First-principles data

We ran HSE06 on interstitial hydrogen in amorphous InGaZnO₄ quenched at 3 K/ps (realization no. 3 of the 168-atom cell, electron chemical potential at the CBM, atomic reference ½H₂) (remark: a learned potential made the glass; the activation energy is too high, to judge by measurements) and found that its lowest formation energy plus long-range migration barrier (charge +1) is 0.28 eV. We ran ωB97M-V//r2SCAN+rVV10 on NO/Si(111):H, with each top-layer Si bonded to a single H (associative (non-dissociative) adsorption at 0.87 nm⁻²) (remark: not checked against measurements; at best metastable, as a reacted form is lower in r2SCAN+rVV10) and found that its adsorption energy (negative if bound) is -0.09 eV. We ran optB88-vdW on rev-vdW-DF2 geometries on an ordered monolayer of the thiol C4H10S (R-SH → RS* + H*, R = butyl, H* on a surface anion) on bare monoclinic HfO2(-111) (4.58 molecules per nm², 2 per cell) (remark: not checked against measurements; protons moved, so the layer isn't quite the equation's product) and found that its reaction energy per molecule (from the uncoated surface and the gas, negative if favourable) is -1.59 eV. We ran PBEsol on the band of the Ge-O stretch of O bonded to Ge and Hf (mixed with the Hf-O stretch of O bonded to Ge and Hf; one mode per cell) at the reacting site after the step O-H* + Hf(NEtMe)4 → O-Hf(NEtMe)3* + HNEtMe on 2×1-reconstructed (100) face of germanium with each row consisting of identically oriented OH–Ge–Ge–H dimers (cell covering 1.3 square nanometres) (remark: not checked against measurements; the product may have lower forms) and found that its infrared intensity (per cell, field normal to the surface) is 190 km/mol.